Simulation summary

1. interstitial O near the interface of amorphous Al2O3 on amorphous SiO2, 0.5 Å into the amorphous Al2O3 from interface 2, bonded to 1 O + 1 Si at charge +1, bonded to 1 Al + 1 Si at charge -2: TASK (remark: one site in one model; the defect moves or rebonds away from this site; the same calculation in HSE06 missed its lab check) E(-1/-2) − E<sub>V</sub>, with E<sub>V</sub> of amorphous Al<sub>2</sub>O<sub>3</sub> 1.36 eV